Within r²SCAN, CsRbAuF6 [No. 8] (ε_biax = +1% in the (010) plane) is found to have a lowest optical phonon at the zone centre (negative if imaginary) of 56.25 cm⁻¹.
Within rVV10, epsilon-InSe [P-6m2] (+0.5% uniaxial strain along [11-20]) is found to have a lowest optical phonon at the zone centre (negative if imaginary) of 18.95 cm⁻¹.